Simulation summary

Task: estimate the PBEsol result for the step along [1-11] on the (110) surface of NiAl (space group Pm-3m) (unreconstructed, one layer high, from the vicinal (4 3 -1) surface with terraces 8.2 Å wide, for the Ni atom with 8 neighbours within 2.98 Å).
Answer: outward displacement from the bulk site (normal to the vicinal surface) -0.23 Å, mean change in its bond lengths from the bulk -3.6 % and centre of its occupied d states (relative to the Fermi level) -1.80 eV